Task: estimate the LAK on r2SCAN geometries result for an O atom (bonded to 3 In and 1 Zn; 1.65 Å from the defect) at interstitial H (charge -1; as a hydroxyl; nearest metals In at 2.4 Å, In at 2.5 Å, Zn at 2.6 Å, In at 2.7 Å and In at 2.8 Å) in amorphous indium zinc oxide with an atomic In:Zn ratio of 2:1 (remark: such values missed their lab check; a learned potential made the glass; it may ionize in a larger cell; metals trap two of the electrons, and in HSE06 such forms are almost never as stable as charge +1; includes a lasting rearrangement of the glass).
Answer: ¹⁷O quadrupole coupling C_Q (eQV_zz/h) -2.57 MHz

Q: What does DFT (r2SCAN) give for an O atom (bonded to 2 In, 1 Ga and 1 Zn; 2.97 Å from the defect) at an O vacancy with one H 3.2 Å away (charge -1; as H on metal; the missing O was bonded to 2 In, 1 Ga and 1 Zn; the metals nearest to the vacant site are Ga at 1.5 Å, In at 1.9 Å, In at 2.1 Å, Ga at 3.7 Å and In at 3.8 Å) in non-crystalline In–Ga–Zn oxide with [In]:[Ga]:[Zn] = 4:1:1 (remark: such values missed their lab check; a learned potential made the glass; it may ionize in a larger cell; metals trap two of the electrons, and in HSE06 such forms are almost never as stable as charge +1; includes a lasting rearrangement of the glass)?
A: The ¹⁷O quadrupole coupling C_Q (eQV_zz/h) is -2.49 MHz and the quadrupolar asymmetry parameter ηQ is 0.63.